{"compound": "orthorhombic ScPoBr", "space_group": "Pmmn, #59", "system": "2D form, 2 monolayers", "method": "rVV10", "ionization potential [eV]": 4.8}
{"compound": "Zr2TiN2", "space_group": "C2/m", "system": "(010) surface, 4.6 Å film", "method": "WC", "DOS near EF (about ±0.2 eV) [states/eV per atom]": 0.472}
{"compound": "Ti6IrGe2", "space_group": "P-62m", "method": "HSE", "DOS near EF (about ±0.4 eV) [states/eV per atom]": 0.716}
{"compound": "hexagonal tungsten monocarbide", "space_group": "P-6m2, #187", "system": "W-site vanadium, 1-in-18 replacement", "method": "HSE", "substitutional energy [eV]": 0.2}
{"compound": "CrP2 (chromium diphosphide)", "system": "(100) surface slab, roughly 7 angstroms thick", "method": "GGA-PBEsol", "a [Å]": 2.972, "unit-cell edge length b [Å]": 7.003, "average nearest-neighbor distance ⟨dNN⟩ [Å]": 2.296, "thickness excluding van der Waals radii [Å]": 5.316}
{"compound": "tetragonal Y2TaPd9", "space_group": "P4/mmm, #123", "system": "point defect B_i×, 24-atom supercell", "method": "GGA-PBEsol", "DOS near EF (about ±0.4 eV) [states/eV per atom]": 0.547}
{"compound": "rhombohedral Co3NiO8", "space_group": "R-3m, #166", "system": "point defect Ni_Co×, 24-atom supercell, referenced to the pure elements", "method": "rVV10", "formation energy E_f [eV]": 0.5}
{"compound": "tetragonal LaNiGa3", "space_group": "I-4m2, #119", "system": "(100) facet, 6.3 Å thick", "method": "HISS+SOC", "remark": "doubtful", "DOS near EF (about ±0.2 eV) [states/eV per atom]": 0.444}
{"compound": "Al2SiSe", "space_group": "I-42d", "system": "As substituting for Si, 1 in 8", "method": "r²SCAN", "calculated largest eigenvalue gap in the neighborhood of the Fermi level [eV]": 1.452, "calculated HOMO-LUMO energy gap ΔEHL [eV]": 0.000}
{"compound": "tetragonal TiMnAl2", "space_group": "P4/mmm, #123", "system": "(110) facet, 7.8 Å thick", "method": "SOGGA", "DOS near EF (about ±0.2 eV) [states/eV per atom]": 0.972, "spin polarization P close to the Fermi level [%]": -19.27, "maximum spin magnetic moment on a single atom [Bohr magnetons]": 3.335}
{"compound": "WMo2VSe8", "space_group": "P3m1", "system": "neutral Se vacancy (site 5 of 8), 36-atom cell", "method": "rVV10", "DOS near EF (about ±0.4 eV) [states/eV per atom]": 0.217, "spin polarization P close to the Fermi level [%]": -20.94, "net spin magnetic moment per cell [Bohr magnetons]": 2.767, "maximum spin magnetic moment on a single atom [Bohr magnetons]": 0.914}
{"compound": "tetragonal Cd5SSe4", "space_group": "I-4, #82", "system": "(100) facet, 4.8 Å thick", "method": "HSE", "electron affinity χ [eV]": 4.0}
{"compound": "MnPt3Cu", "space_group": "Cmcm", "method": "SevenNet-l3i5 (machine-learned potential)", "remark": "not the ground state", "volume [Å^3/atom]": 14}
{"compound": "Ba2SrNBi", "space_group": "P4/mmm", "system": "neutral Sr-on-Ba antisite, 30-atom cell", "method": "HSEsol", "remark": "doubtful", "calculated largest eigenvalue gap in the neighborhood of the Fermi level [eV]": 0.237}
{"compound": "monoclinic Sn3Si13", "space_group": "Pm, #6", "system": "point defect Ge_Si (site 4 of 13), 1-in-26 replacement", "method": "r²SCAN", "a [Å]": 6.927, "unit-cell edge length b [Å]": 3.981, "cell length c [Å]": 13.15, "mean dopant–neighbour distance over the 4 closest atoms [Å]": 2.439, "volumetric strain based on volume per atom [%]": 0.381}
{"compound": "tetragonal Zr2NbAg", "space_group": "P4/mmm, #123", "system": "(110) facet, 4.8 Å thick", "method": "r2SCAN+D3(BJ)", "γ_surf [J/m²]": 1.9}